{"formula": "Si(111) slab with H surface coverage of 3.9 atoms per square nanometre, built from the bare (2×2) surface with adatoms and rest atoms", "case": "reaction 1/2 H2(g) → H(surface), 1.53 nm^2 surface supercell", "xc": "r²SCAN+rVV10", "remark": "this method missed its lab check on metals", "mean energy change of the reaction on going from zero to this coverage [eV]": -0.89, "coverage-averaged reaction energy, 2.6 nm⁻² → this coverage [eV]": -0.59}
{"formula": "amorphous Ga-Zn oxide (Ga:Zn = 5:1)", "case": "O atom (bonded to 2 Ga and 2 Zn; 2.84 Å from the defect) at interstitial H (charge +1; as a hydroxyl; nearest metals Zn at 2.4 Å, Ga at 2.6 Å, Ga at 2.6 Å, Zn at 2.8 Å and Zn at 2.8 Å)", "xc": "r²SCAN", "remark": "such values missed their lab check; a learned potential made the glass", "¹⁷O quadrupole coupling C_Q (eQV_zz/h) [MHz]": 3.14, "η (EFG)": 0.31}
{"formula": "amorphous SiO2", "case": "one He atom, at one cell's bottleneck, in a ring of 7 Si and 7 O atoms, centred 2.29 Å from the nearest atom of the undisturbed glass, closest contact He to O 2.38 Å, at the transition state", "xc": "r²SCAN+rVV10", "remark": "a learned potential made the glass", "highest harmonic frequency from the guest-only partial Hessian [cm⁻¹]": 370, "2nd highest harmonic frequency from the guest-only partial Hessian [cm⁻¹]": 300}
{"formula": "adsorbed SiBr2Cl2 on Si–Ti-terminated C54-TiSi2(131) (lattice constants ordered a < b < c)", "xc": "detailed balance with unit sticking on optB88-vdW//rev-vdW-DF2", "remark": "the same calculation in rev-vdW-DF2 missed its lab check on binding energies; some starts fell apart, so it may be short-lived", "log10 of the rate constant for desorption in s⁻¹ at 200 °C": 6.9, "log10 of the rate constant for desorption in s⁻¹ at 300 °C": 8.6, "log10 of the rate constant for desorption in s⁻¹ at 400 °C": 9.7}
{"formula": "diffusion of the Si self-interstitial along the coincidence interface of tetragonal MoSi2(110) with Si-terminated 3C-SiC(111)", "case": "surface cell ratio 4:9, misorientation 0.1°, ε1 = -2% and ε2 = -2.3% in SiC", "xc": "r²SCAN", "remark": "this method missed its lab check; an idealized interface", "migration activation energy Ea,m parallel to [-111] [eV]": 0.89, "Em in the plane, perpendicular to [-111] [eV]": 0.89, "lowest-direction migration energy relative to bulk [eV]": 0.47, "migration barrier in the easiest direction minus the bulk's, plus the segregation energy [eV]": -2.87}
{"formula": "C2H6 adsorbed on bare α-Al2O3(0001)", "case": "coverage 0.73 per nm², intact", "xc": "r²SCAN+rVV10 in VASP", "E_slab+ads − E_slab − E_ads,free [eV]": -0.53}
{"formula": "amorphous In-Ga-Zn oxide (In:Ga:Zn = 1:3:6)", "case": "Zn atom (with a share of the trapped electrons; neighbours O at 1.97, 1.98 and 2.02 Å; nearest metal Zn at 2.34 Å; 3.72 Å from the defect) at interstitial H (charge -1; as a hydroxyl; nearest metals Zn at 2.4 Å, Zn at 2.5 Å, Ga at 2.8 Å, Ga at 2.9 Å and Zn at 2.9 Å)", "xc": "r²SCAN", "remark": "a learned potential made the glass; it may ionize in a larger cell; metals trap two of the electrons, and in HSE06 such forms are almost never as stable as charge +1", "sphere-projected s population difference for the same atom (defective minus defect-free)": 0.09}
{"formula": "gas-phase dissociative ionization e⁻ + 1-C4F8 → CF2CFCF2⁺ + CF3 + 2 e⁻", "case": "parent molecule: octafluoro-1-butene", "xc": "ωB97M-V//ωB97X-D3(BJ)", "minimum energy thermochemically required for the reaction at 0 K [eV]": 11.48}
{"formula": "zinc blende Ge0.5Si0.5", "sg": "F-43m, #216", "case": "P_i, chemical potentials referenced to the elemental phases", "xc": "HSE", "remark": "a lower state may be missing; not checked against measurements", "E_form (EF at midgap) [eV]": 3.54, "preferred defect charge q with the electron chemical potential at mid-gap [e]": 0.00, "defect formation energy at the valence band maximum (q = +1) [eV]": 3.13, "defect formation energy at the valence band maximum (q = 0) [eV]": 3.54, "defect formation energy at the valence band maximum (q = -1) [eV]": 4.22}
{"formula": "amorphous indium gallium zinc oxide with an atomic ratio of In:Ga:Zn = 10:1:1", "case": "O atom (of a hydroxyl; neighbours In at 2.08 Å (which has 5 O), In at 2.20 Å (6 O), In at 2.58 Å (7 O); H at 0.990 Å; 0.99 Å from the defect) at interstitial H (charge -1; as a hydroxyl; nearest metals In at 2.6 Å, In at 2.7 Å, In at 2.7 Å, In at 2.8 Å and In at 2.9 Å)", "xc": "r²SCAN", "remark": "such values missed their lab check; a learned potential made the glass; it may ionize in a larger cell; metals trap two of the electrons, and in HSE06 such forms are almost never as stable as charge +1", "¹⁷O quadrupole coupling C_Q (eQV_zz/h) [MHz]": -4.86, "η (EFG)": 0.69}
{"formula": "the gas-phase dissociative electron attachment e⁻ + GeF2(NH2)2 → GeF2(NH2)⁻ + NH2", "xc": "r²SCAN-D4//ωB97X-D3(BJ)", "remark": "not checked against measurements", "minimum energy thermochemically required for the reaction at 0 K [eV]": 0.88}
{"formula": "hydrogen interstitial defect in amorphous In-Ga-Zn oxide of metal composition In:Ga:Zn = 1:2:1", "case": "171-atom supercell, sample 6", "xc": "HSE06 + transition-state theory with r²SCAN prefactors", "remark": "a learned potential made the glass; the activation energy is too high, to judge by measurements", "defect diffusivity at 100 °C in charge state +1, as log10(D in cm²/s)": -17.9, "defect diffusivity at 200 °C in charge state +1, as log10(D in cm²/s)": -14.5, "defect diffusivity at 300 °C in charge state +1, as log10(D in cm²/s)": -12.3, "defect diffusivity at 400 °C in charge state +1, as log10(D in cm²/s)": -10.7}
{"formula": "fcc Ir(111) / 4 atomic planes of CsCl-type NiAl(110) / fcc Ir(111) junction", "case": "listed from the bottom up, matched at 13:7:13 surface cells, strained by up to 1.8%, close-packed rows parallel, the two leads twinned", "xc": "RPBE", "remark": "the same calculation in r2SCAN missed its lab check; an idealized interface", "Wad between the NiAl and the upper Ir [J/m^2]": 3.54}
{"formula": "cleavage of the Al–N(CH3)2 bond in adsorbed Al(N(CH3)2)F2, yielding AlF2* + N(CH3)2*, on Al/Co-terminated CoAl(110)", "xc": "r²SCAN+rVV10//rev-vdW-DF2", "remark": "this method puts whole depositions too far uphill; the slab's lower magnetic state isn't used", "surface reaction energy ΔE, each adsorbate in its own cell [eV]": 0.14}
{"formula": "Rh(C2H4)2(acac) adsorbed on Rh(211)", "case": "acac: acetylacetonate", "xc": "detailed balance with unit sticking on rev-vdW-DF2", "remark": "this method missed its lab check on binding energies", "log10 of the rate constant for desorption in s⁻¹ at 200 °C": -10.0, "log10 of the rate constant for desorption in s⁻¹ at 300 °C": -4.9, "log10 of the rate constant for desorption in s⁻¹ at 400 °C": -1.3}
{"formula": "gaseous Co(OMe)", "case": "name: methoxocobalt", "xc": "r²SCAN-D4//ωB97X-D3(BJ)", "remark": "not checked against measurements", "VDE (anion) [eV]": 1.35}